DFT results

compound, system, method, remark, result
Zn-doped polar orthorhombic Hf0.5Zr0.5O2 (Pca2₁) with Zn on 3.12% of cation sites and charge-compensating vacancies on 1.56% of O sites, "σ = 0, Zr16Hf15ZnO63 SQS (one configuration), homogeneous P reversal through Pbcm, O anions traversing the metal planes", HSE06 on r2SCAN+rVV10 geometries, not checked against measurements, switching barrier 170.3 meV per formula unit
wurtzite AlN doped with 12.5% Sc on the cation sites, "stress-free, single Al42Sc6N48 special quasirandom structure, lowest-barrier path found without constraints for polarization reversal in 48 formula units", HSE06 on r2SCAN+rVV10 geometries, not checked against measurements, switching barrier 76.5 meV per formula unit
polar orthorhombic (Pca21) Hf0.5Zr0.5O2 with Ce on 6.25% of the cation sites, "(001) film at +2% biaxial strain, one quasi-random Hf15Zr15Ce2O64 cell, uniform polarization reversal with the polar and spacer layers swapping roles", r2SCAN, not checked against measurements, "switching barrier 10.0 meV per formula unit; energy of the reversed state relative to the start, with the dopants left in place -0.3 meV per formula unit; spontaneous polarization (half the charge switched along c) 40.7 μC/cm²"
polar orthorhombic Hf0.5Zr0.5O2 (space group Pca2₁), "(111) epitaxial film, biaxial strain of 0%, alloy modelled by one Hf16Zr16O64 SQS, spatially uniform switching via a tetragonal structure", r2SCAN+rVV10, not checked against measurements, switching barrier 62.6 meV per formula unit; spontaneous polarization (half the charge switched along c) 53.8 μC/cm²; spontaneous polarization (normal to the film) 31.4 μC/cm²
Sr-doped polar orthorhombic ZrO2 (Pca2₁) with Sr on 3.12% of cation sites and charge-compensating vacancies on 1.56% of O sites, "Zr31SrO63 SQS (one configuration), (111) film strained biaxially by 0%, collective polarization reversal with role reversal of polar and spacer layers", LDA, not checked against measurements, "switching barrier 42.8 meV per formula unit; energy of the reversed state relative to the start, with the dopants left in place 23.1 meV per formula unit; spontaneous polarization (half the charge switched along c) 51.6 μC/cm²"
scandium-doped wurtzite AlN (25% of cation sites) with dopants only in alternate basal planes, "unstressed, Al36Sc12N48 simulation cell, polarization switching of 48 f.u. along the lowest unconstrained path identified", r2SCAN, not checked against measurements, switching barrier 75.3 meV per formula unit
wurtzite Al0.75Sc0.25N doped with 8.33% La on the cation sites, "(0001) film under -1% biaxial strain, one quasirandom Al32Sc12La4N48 supercell, lowest of the unconstrained polarization-reversal paths found, 48 f.u. reversed", LDA, not checked against measurements, switching barrier 59.5 meV per formula unit
wurtzite AlN doped with 16.7% B on the cation sites, "(0001) film, +2% biaxial strain, Al40B8N48 SQS cell, homogeneous polarization switching via the h-BN-like structure", r2SCAN, not checked against measurements, "switching barrier 290.4 meV per formula unit; energy of the reversed state relative to the start, with the dopants left in place -0.2 meV per formula unit"